crystal; space group; case; method; d_NN(Re–N) at q = +4 [angstrom]; off-centre displacement of the Re atom at charge +4 [angstrom]; d_NN(Re–N) at q = +3 [angstrom]; off-centre displacement of the Re atom at charge +3 [angstrom]; d_NN(Re–N) at q = +2 [angstrom]; off-centre displacement of the Re atom at charge +2 [angstrom]
monoclinic Al3YN4; No. 8; Re-for-Al substitution, atomically ordered alloy, substitution at the 2a Wyckoff site, 4 neighbouring N atoms, average site–N distance 1.96 Å; DD-RSH-CAM; 1.78; 0.11; 1.80; 0.08; 1.83; 0.09